{"formula": "monoclinic V6CN5", "sg": "P2/m", "case": "-1% isotropic strain within the (001) plane", "xc": "DFT (PBEsol)", "volume [Å^3/atom]": 8.4}